Within r²SCAN+rVV10, PuInTl2Cl8 in P2/m is found to have a minimum indium–chlorine bond distance d_min of 2.42 Å, a minimum plutonium–chlorine bond distance d_min of 2.68 Å and a minimum thallium–chlorine bond distance d_min of 3.08 Å. SnPbK2Br6 in R3 was studied in r²SCAN+rVV10, where its minimum tin–bromine bond distance d_min equals 2.93 Å, its minimum lead–bromine bond distance d_min equals 2.99 Å and its minimum potassium–bromine bond distance d_min equals 3.24 Å. IrPd2O6 in Pnnm was studied in r2SCAN, where its minimum iridium–oxygen bond distance d_min equals 1.93 Å and its minimum palladium–oxygen bond distance d_min equals 2.00 Å. FeCuCsF6 in P1 was studied in r²SCAN+U, where its minimum copper–fluorine bond distance d_min equals 1.89 Å, its minimum iron–fluorine bond distance d_min equals 1.89 Å and its minimum cesium–fluorine bond distance d_min equals 2.99 Å.